According to transition-state theory on optB88-vdW//r²SCAN+rVV10, (cyclopentadienyl)trimethoxohafnium adsorbed on a full inhibitor layer of butanethiol (bound by BuSH → C4H9S* + ½ H2; 5.7 per nm²), less one molecule per cell, on bare Ru(0001) (1.57 nm² cell, gas at 10 Pa) (remark: not checked against measurements; with estimated vibrations) has a log10(equilibrium coverage) of the molecularly adsorbed species at 250 °C, as a fraction of sites and with reactions neglected of -6.3.